diamond cubic silicon in Fd-3m, germanium interstitial, charge +1, spin 1/2, about C3v symmetry, nucleus: Ge with 7 Si at 2.46 to 2.71 Å, part of the defect and with the most spin | PBEsol on HSE06 geometries (remark: this charge is never the stable one; probably depends on the cell's size; the isotropic part lacks core polarization) | isotropic ⁷³Ge hyperfine coupling a: -3.27 MHz | axial ⁷³Ge hyperfine coupling b (A∥ = a + 2b): -6.21 MHz
zinc-blende SiGe in F-43m, interstitial Ge, an ordered alloy, charge +1, spin 1/2, about Cs symmetry, nucleus: Ge with 4 Ge at 2.44 to 2.60 Å and 1 Si at 2.47 Å, part of the defect, 2.47 Å from the atom with the most spin | DD-PBE0 on HSE06 geometries (remark: this charge is never the stable one; the isotropic part lacks core polarization) | isotropic ⁷³Ge hyperfine coupling a: -33.3 MHz | axial ⁷³Ge hyperfine coupling b (A∥ = a + 2b): -1.49 MHz
germanium-I, single vacancy, at the measured lattice, charge -1, spin 1/2, about Cs symmetry, nucleus: Ge with 4 Ge at 2.45 to 2.47 Å, 4.2 Å from the atom with the most spin, mean of 2 alike | HSE06 hybrid DFT (remark: probably depends on the cell's size; sensitive to the k-mesh; rough, as it's sensitive to the k-mesh; the isotropic part lacks core polarization) | isotropic ⁷³Ge hyperfine coupling a: -6.86 MHz | axial ⁷³Ge hyperfine coupling b (A∥ = a + 2b): -2.34 MHz
rutile GeO2 in P42/mnm, F on O's site next to a vacancy of Ge, charge -2, spin 1/2, about Cs symmetry, nucleus: Ge with 6 O at 1.75 to 1.98 Å, 4.32 Å from the atom with the most spin | PBEsol on HSE06 geometries (remark: the isotropic part lacks core polarization) | isotropic ⁷³Ge hyperfine coupling a: 2.11 MHz | axial ⁷³Ge hyperfine coupling b (A∥ = a + 2b): 0.00 MHz
wurtzite gallium(III) nitride in P6<sub>3</sub>mc, germanium atom occupying a gallium lattice site complexed with a missing gallium atom, charge 0, spin 1, about C1 symmetry, nucleus: Ge with 4 N at 1.79 to 1.91 Å, part of the defect, 5.12 Å from the atom with the most spin | HSE06 hybrid DFT (remark: the isotropic part lacks core polarization) | isotropic ⁷³Ge hyperfine coupling a: 0.19 MHz | axial ⁷³Ge hyperfine coupling b (A∥ = a + 2b): -0.02 MHz
α-quartz SiO2 in P3221, Al on Si's site next to Ge on Si's site, charge 0, spin 1/2, about C1 symmetry, nucleus: Ge with 4 O at 1.71 to 1.80 Å, part of the defect, 1.8 Å from the atom with the most spin | PBEsol on HSE06 geometries (remark: HSE06, which gave the structure, may spread the hole too far; the isotropic part lacks core polarization) | isotropic ⁷³Ge hyperfine coupling a: 11.7 MHz | axial ⁷³Ge hyperfine coupling b (A∥ = a + 2b): 0.19 MHz
alpha-Al2O3 in R-3c, Ge on Al's site next to interstitial H, charge -1, spin 1/2, about C3 symmetry, nucleus: Ge with 1 H at 1.48 Å and 3 O at 1.95 Å, part of the defect and with the most spin | HSE06 hybrid DFT (remark: the isotropic part lacks core polarization) | isotropic ⁷³Ge hyperfine coupling a: -1181 MHz | axial ⁷³Ge hyperfine coupling b (A∥ = a + 2b): -16.5 MHz
2H-aluminum nitride, germanium atom occupying an aluminum lattice site, charge 0, spin 1/2, about Cs symmetry, nucleus: Ge with 4 N at 1.97 to 2.00 Å, part of the defect and with the most spin | HSE06 hybrid DFT (remark: this charge is never the stable one; the isotropic part lacks core polarization) | isotropic ⁷³Ge hyperfine coupling a: -588 MHz | axial ⁷³Ge hyperfine coupling b (A∥ = a + 2b): -8.05 MHz
beta-Si3N4 in P63/m, Ge on N's site, charge -2, spin 1/2, on the N site with 3 Si at a mean 1.74 Å, about Cs symmetry, nucleus: Ge with 3 Si at 2.19 to 2.22 Å, part of the defect, 2.19 Å from the atom with the most spin | DD-PBE0 on HSE06 geometries (remark: this charge is never the stable one; the isotropic part lacks core polarization) | isotropic ⁷³Ge hyperfine coupling a: 2.23 MHz | axial ⁷³Ge hyperfine coupling b (A∥ = a + 2b): 0.21 MHz